the reaction SiH3N(CH3)2* → N(CH3)2* + SiH3* on Ni-terminated δ-Ni2Si(100) (axes b < a < c) precovered with 3.8 N(CH3)2 per nm², 1.05 nm² cell | rev-vdW-DF2 (remark: the barrier may be too high, as the path starts above the reactants' lowest state; the layer rearranges into a higher form than its reference, and a lower one may exist) | d_TS(N-Si), breaking bond 2.11 angstrom | modulus of the imaginary harmonic frequency of the transition structure on a rigid slab 187 cm^-1 | transition-state net Bader charge of the adsorbate -0.17 e | zero-point vibrational energy correction to the forward reaction barrier 0.05 eV
near-interface Si vacancy, SiO2 on relaxed (001) Si0.5Ge0.5, Si0.5Ge0.5 side of interface 2, d = 4.9 Å, NN = 2 Ge + 2 Si | hybrid DFT (HSE06) (remark: one site in one model; one charge is only metastable; not converged with the cell's size; this method missed its lab check; includes rebonding) | Franck–Condon (vertical) charge transition level, +1 → 0, above the Si0.5Ge0.5 valence band edge 0.19 eV | Franck-Condon relaxation energy in charge state 0 after the vertical transition from +1 0.45 eV | mass-weighted displacement ΔQ between charge states +1 and 0 8.8 amu^½ Å
ZrCl4 on NH2/H-terminated GaN(10-10), one NH2 per top Ga and one H per top N, molecular adsorption, coverage 1.01 nm⁻² | r2SCAN+rVV10 | net QTAIM charge of the adsorbate -0.17 e | shift in the local vacuum level above the surface upon adsorption 1.96 eV
single Ti adatom on the Pd(111) surface | RPBE (remark: the same calculation in r2SCAN+rVV10 missed its lab check on barriers; the program warned about an electronic state; the slab's magnetism may be an artefact) | E_d (hopping, easiest direction) 0.127 eV
hafnium orthosilicate (I41/amd, tetragonal), Y_{Hf}-Y_{Hf} complex, global-minimum configuration found for each charge state | HSEsol (remark: the pair may not be bound; not checked against measurements) | relaxation volume ΔV_rel of the -2 charge state, Fermi energy at the valence band edge 17.9 Å3 | trace of the relaxation volume tensor for q = -2, E_F at the CBM 10.7 Å3 | gradient of formation energy against tensile biaxial strain, (001) plane, charge -2, p-type limit (E_F at VBM) -360 meV/% | minimum ∂E_form/∂ε over orientations, uniaxial tension along [100] with lateral relaxation, charge state -2, Fermi level at E_v -171 meV/% | maximum strain derivative of the defect formation energy over orientations, uniaxial tension along [100], charge state -2, Fermi level at the VBM -169 meV/%
wurtzite aluminum nitride (P63mc, hexagonal), Ca_{Al}-Mg_{Al} complex, charge +1, spin 3/2, about Cs symmetry, nucleus: Ca with 5 N at 2.20 to 2.75 Å, part of the defect, 2.2 Å from the atom with the most spin | DD-PBE0 on HSE06 geometries (remark: a state with opposed spins is lower; the ground state is unsure; the isotropic part lacks core polarization) | ⁴³Ca Fermi-contact hyperfine constant -27.5 MHz | anisotropic ⁴³Ca hyperfine constant b (A∥ = a + 2b) 2.54 MHz
bixbyite indium sesquioxide, Ru_{In}, charge +1, spin 1, on the In site with 6 O at a mean 2.18 Å, about Ci symmetry, nucleus: Ru with 6 O at 1.97 to 2.05 Å, part of the defect and with the most spin | DD-PBE0 on HSE06 geometries (remark: transition-metal guests' couplings missed their lab check; the orbital term is left out, and may be large) | one third of the trace of the ¹⁰¹Ru hyperfine tensor 76.6 MHz | axial component b of the ¹⁰¹Ru hyperfine tensor (A∥ = A_iso + 2b) -18.2 MHz
SiBr2CH3* dissociation to CH3* and SiBr2* on the silicon-terminated hexagonal MoSi2(10-11) surface | optB88-vdW//rev-vdW-DF2 (remark: not checked against measurements) | ΔE_r (each adsorbed species calculated separately) -0.40 eV
amorphous Ga-Zn oxide (Ga:Zn = 5:1), nearest metal to an H on metal at interstitial H (charge -1) | HSE06 ΔSCF on r2SCAN geometries (remark: not checked against measurements; a learned potential made the glass; some sites include a lasting rearrangement of the glass; most sites probably have a lower form) | 1-sigma scatter of the Ga 2p core-electron binding energy shift (ΔCEBE) across 26 sites where the atom concerned is gallium 0.30 eV | 1-sigma scatter of the Zn 2p core-electron binding energy shift (ΔCEBE) across 6 sites where the atom concerned is zinc 0.34 eV
uncovered (110) surface of GeO2 with the rutile structure, ordered monolayer of the amine C18H39N (R-NH2 → RNH2*, R = octadecyl), coverage 4.2 molecules nm⁻², 3 per surface cell | rev-vdW-DF2 (remark: this kind of calculation missed its lab check; sensitive to the slab's thickness; not every molecule is bonded to the surface) | monolayer thickness d between the uppermost atoms of the uncoated substrate and of the molecules, neglecting H 18.4 angstrom
diamond cubic silicon, Zn_{Si}-Cr_{i} complex, global-minimum configuration found for each charge state | DD-r2SCAN | relaxation volume ΔV_rel of the +1 charge state, Fermi energy at the valence band edge 8.4 Å3 | trace of the relaxation volume tensor for q = +1, E_F at the CBM 5.7 Å3 | gradient of formation energy against tensile biaxial strain, (001) plane, charge +1, p-type limit (E_F at VBM) -66 meV/% | minimum ∂E_form/∂ε over orientations, uniaxial tension along [110] with lateral relaxation, charge state +1, Fermi level at E_v -59 meV/% | maximum strain derivative of the defect formation energy over orientations, uniaxial tension along [110], charge state +1, Fermi level at the VBM -2 meV/%
•Si≡Si3 defect near the HfO2/Si(001) interface, 0.6 Å into the Si from interface 1, the upper (001) face of Si against HfO2, total charge 0, reaction: Si• + NH3 → Si-NH2 + H | r2SCAN+rVV10 (remark: one path at one site in one model; the bonds that change differ from those named; the released atom ends up bonded, not free; the products have a lower arrangement; not checked against measurements) | E_TS − E_FS 0.81 eV
amorphous ternary oxide containing indium and gallium in a mole ratio of 2 to 1, O atom (bonded to 3 In; 3.01 Å from the defect) at an O vacancy holding one H (charge -1; as H on metal; the missing O was bonded to 1 In and 2 Ga; nearest metals In at 1.7 Å, Ga at 1.9 Å, Ga at 2.4 Å, In at 3.2 Å and Ga at 3.4 Å) | DFT (r2SCAN) (remark: such values missed their lab check; a learned potential made the glass; it may ionize in a larger cell; metals trap two of the electrons, and in HSE06 such forms are almost never as stable as charge +1) | ¹⁷O quadrupolar coupling constant C_Q 5.75 MHz | electric field gradient asymmetry parameter 0.31
amorphous In-Ga oxide (In:Ga = 1:5), O atom (neighbours Ga at 1.90 Å (which has 4 O), Ga at 1.98 Å (4 O), Ga at 2.01 Å (4 O); 1.87 Å from the defect) at an O vacancy (charge +2; the missing O was bonded to 3 Ga; nearest metals Ga at 1.8 Å, Ga at 1.9 Å, Ga at 3.3 Å, Ga at 3.5 Å and Ga at 3.6 Å) | DFT (r2SCAN) (remark: such values missed their lab check; a learned potential made the glass; includes a lasting rearrangement of the glass) | ¹⁷O quadrupolar coupling constant C_Q 7.53 MHz | electric field gradient asymmetry parameter 0.34
amorphous ternary oxide containing indium and gallium in a mole ratio of 1 to 1, O atom (bonded to 3 In; 3.53 Å from the defect) at an O vacancy holding one H (charge -1; as H on metal; the missing O was bonded to 3 In and 1 Ga; nearest metals Ga at 1.5 Å, In at 2.4 Å, In at 2.4 Å, In at 2.5 Å and Ga at 3.6 Å) | DFT (r2SCAN) (remark: such values missed their lab check; a learned potential made the glass; it may ionize in a larger cell; metals trap two of the electrons, and in HSE06 such forms are almost never as stable as charge +1) | ¹⁷O quadrupolar coupling constant C_Q 3.28 MHz | electric field gradient asymmetry parameter 0.86
uncovered (110) surface of TiO2 with the rutile structure, ordered monolayer of the sulfonic acid C10H5F17O3S (R-SO3H → RSO3* + H*, R = 1H,1H,2H,2H-perfluorodecyl, H* on a surface anion), coverage 3.49 molecules nm⁻², 2 per surface cell | r2SCAN+rVV10 on rev-vdW-DF2 geometries (remark: not checked against measurements; sensitive to the slab's thickness) | per-molecule reaction energy ΔE_r (from the uncoated surface and gaseous reactant, ΔE_r < 0 favorable) -2.82 eV
CoCl2(10-14) carrying one additional CoCl2 formula unit, reaction Co* + 2 Cl* + HCOOH(g) → CoCl(HCOO)(g) + HCl(g) at the added Co atom (originally bonded to 4 Cl), 1.49 nm² surface cell | HSE06-D3(BJ)//r2SCAN+rVV10 (remark: r2SCAN+rVV10 missed its lab check on which materials etch) | energy of the overall reaction per atom removed 1.67 eV
zircon-type ZrSiO4, N_{O}-P_{Si} complex, charge +1, spin 1/2, about Cs symmetry, nucleus: O with 1 Si at 1.63 Å and 2 Zr at 2.12 to 2.32 Å, 2.82 Å from the atom with the most spin, mean of 2 alike | PBEsol on HSE06 geometries | isotropic ¹⁷O HFCC -5.90 MHz | ¹⁷O anisotropic hfi parameter (A∥ − a)/2 -5.53 MHz | ∫(ρ↑ − ρ↓) dV over the atom's Voronoi cell 0.034 electrons
bare θ-TaN(0001), ending in Ta, ordered monolayer of the thiol C4H10S (R-SH → RS* + ½ H2, R = butyl) | rev-vdW-DF2 (remark: this kind of calculation missed its lab check) | energetically most favorable coverage on a per-molecule basis (out of 3.84, 4.48 and 5.38) 4.48 molecules/nm²
diplatinum silicide (I4/mmm, tetragonal) | RPBE on rescaled r2SCAN geometries (remark: not checked against measurements) | area-normalized bulk ballistic conductance G_bal/A along [11-1] at 300 K 0.784 ×10¹⁵ S/m²
Ga3AlP4 (P-43m, cubic), H_{i}, ordered alloy | DD-RSH-CAM (remark: a lower state may be missing; this method missed its lab check) | upper limit of the stable charge-state range 1 e | q_min (lowest stable charge state) -1 e
beryllium selenide (F-43m, cubic), (100) cleavage, fracture surfaces ending in Se and Be layers respectively, originally 1.29 Å apart | DFT (r2SCAN) | cleavage stress σ at an opening of 1.05 Å (unrelaxed) 32.2 GPa | cleavage stress σ at an opening of 1.4 Å (unrelaxed) 24.7 GPa | cleavage stress σ at an opening of 1.9 Å (unrelaxed) 11.6 GPa | cleavage stress σ at an opening of 2.6 Å (unrelaxed) 3.03 GPa | cleavage stress σ at an opening of 3.6 Å (unrelaxed) 0.73 GPa
uncovered (110) surface of SnO2 with the rutile structure, ordered monolayer of the alcohol C4H10O (R-OH → RO* + H*, R = butyl, H* on a surface anion) | optB88-vdW on rev-vdW-DF2 geometries (remark: not checked against measurements; sensitive to the slab's thickness; a small difference, which magnifies errors; at one density or more, protons moved, so the layer isn't quite the equation's product) | reaction energy per additional molecule as coverage goes from 3.11 to 4.66 nm⁻² (negative if favourable) -1.3 eV
o-hafnium dioxide (Pca21, orthorhombic), Sr_{Hf}-V_{O} complex, charge +1, spin 1/2, on the O site with 3 Hf at a mean 2.10 Å, about C1 symmetry, nucleus: Hf with 7 O at 2.09 to 2.24 Å, 3.79 Å from the atom with the most spin | hybrid DFT (HSE06) (remark: this charge is never the stable one; the electron may be partly the host's own) | ∫(ρ↑ − ρ↓) dV over the atom's Voronoi cell 0.000 electrons
Mo(C6H6)2* dissociation into Mo(C6H6)* and C6H6* on Mo(321) | r2SCAN+rVV10//rev-vdW-DF2 (remark: the same calculation in rev-vdW-DF2 missed its lab check; close to its periodic image, so may depend on the cell's size; the barrier may be too low, as DFT didn't follow the whole path; DFT didn't follow the whole path; an earlier saddle may be higher) | energy of the activated complex relative to the reactant in the gas phase -5.80 eV
cubic strontium titanium oxide (Pm-3m, cubic), Se_{O} | hybrid DFT (HSE06) (remark: a further charge may be stable) | upper limit of the stable charge-state range 4 e | q_min (lowest stable charge state) 0.00 e
ZrI4/AlI3/H2 thermal ALD of ZrAl3 on Al-terminated D0₂₃ ZrAl3(110), doses: 10 Pa for 2 s then 100 Pa for 10 s then 100 Pa for 10 s, with 5 s purges | a mean-field microkinetic model on r2SCAN+rVV10//rev-vdW-DF2 (worse than guessing on published processes) (remark: this model missed its lab check; saturation is unsure, as dense layers rebuild the surface; no growth of ZrAl3; that may be false, as this functional puts deposition too far uphill; the amount may depend on the film's assumed reach) | net areal density of Al atoms added per cycle at 400 °C -0.28 atoms/nm² | net areal density of Zr atoms added per cycle at 400 °C -0.092 atoms/nm²
free-standing (211) slab of antipolar orthorhombic (Pbca) Hf0.5Zr0.5O2 with 5 cation layers, indexed with a = 10.0 Å, b = 5.2 Å, c = 5.1 Å, alternating Hf/Zr planes, +1.5% in-plane biaxial strain, unpassivated | r2SCAN+rVV10 (remark: not checked against measurements; it may have no barrier to the lower form; only metastable) | average cation Bader charge in cation layer 1 (counted from the surface with the higher vacuum level) 2.64 e | average cation Bader charge in cation layer 2 (counted from the surface with the higher vacuum level) 2.67 e | average cation Bader charge in cation layer 3 (counted from the surface with the higher vacuum level) 2.68 e | average cation Bader charge in cation layer 4 (counted from the surface with the higher vacuum level) 2.68 e | average cation Bader charge in cation layer 5 (counted from the surface with the higher vacuum level) 2.64 e
TiH3I + SiH4 → TiH4 + SiH3I ligand-exchange transition state in the gas phase, on the singlet potential energy surface | ωB97X-D3(BJ) | d(Ti–I) of the breaking bond 2.73 angstrom | MBO of the breaking Ti–I bond 0.62 | d(Si–H) of the breaking bond 1.70 angstrom | MBO of the breaking Si–H bond 0.43 | Ti-H distance (forming bond) 1.75 angstrom | MBO of the forming Ti–H bond 0.48
amorphous ternary oxide containing gallium and zinc in a mole ratio of 2 to 1, Zn atom (with a share of the trapped electrons; neighbours O at 2.01, 2.10 and 2.11 Å; nearest metal Ga at 2.40 Å; 1.58 Å from the defect) at an O vacancy with one H 2.5 Å away (charge -1; as H on metal; the missing O was bonded to 2 Ga and 2 Zn; the metals nearest to the vacant site are Zn at 1.6 Å, Ga at 2.1 Å, Ga at 2.2 Å, Zn at 2.4 Å and Ga at 3.6 Å) | HSE06 on r2SCAN geometries (remark: such values missed their lab check; a learned potential made the glass; metals trap two of the electrons) | ⁶⁷Zn quadrupole coupling constant (C_Q) 24.4 MHz | electric field gradient asymmetry parameter 0.51
V_Si near the SiO2/4H-SiC(1-100) interface, 4-fold C-coordinated site in 4H-SiC, 2.1 Å away from interface 2 | hybrid DFT (HSE06) (remark: one site in one model; the defect moves or rebonds away from this site; includes a wider rearrangement of the stack; this method missed its lab check) | E_vert(+1 → 0) − E_V in 4H-SiC 2.91 eV | Franck-Condon relaxation energy in charge state 0 after the vertical transition from +1 0.43 eV | E_vert(0 → +1) − E_V in 4H-SiC 1.78 eV | Franck-Condon relaxation energy in charge state +1 after the vertical transition from 0 0.71 eV | mass-weighted displacement ΔQ between charge states +1 and 0 1.2 amu^½ Å
outward diffusion of F at the Si-terminated ZrSi2(021) surface, axes c < a < b, the most weakly bound atom of an adsorbed layer of 4.9 F atoms/nm² (3 per cell), with the others left on the surface, from its most stable site 2.58 to 5.16 Å deep to that up to 2.58 Å deep | r2SCAN+rVV10 + harmonic transition-state theory on rescaled rev-vdW-DF2 geometries and vibrations (remark: not checked against measurements; the saddle leads to a state with another adatom moved) | log₁₀(k/s⁻¹) at 200 °C 6.7 | log₁₀(k/s⁻¹) at 300 °C 7.8 | log₁₀(k/s⁻¹) at 400 °C 8.6